amorphous InGaZnO4, Zn atom (bonded to 6 O; to 5 O without the defect; 3.22 Å from the defect) at an O vacancy holding one H (charge +1; as H on metal; the missing O was bonded to 1 In, 1 Ga and 2 Zn; nearest metals Ga at 1.9 Å, Zn at 2.3 Å, Zn at 2.4 Å, In at 2.5 Å and Zn at 3.2 Å)
functional: r2SCAN
remark: such values missed their lab check; a learned potential made the glass
zinc-67 quadrupolar coupling C_Q: -11.1 MHz
quadrupole asymmetry parameter η: 0.52